At the Hartree-Fock level, CdHg4Se2S3 (C2, no. 5) (remark: doubtful: it includes the strain energy of another functional's geometry) shows a mixing enthalpy with respect to I-4 CdHg4Se5 and I-4 CdHg4S5 of 4.938 meV/atom.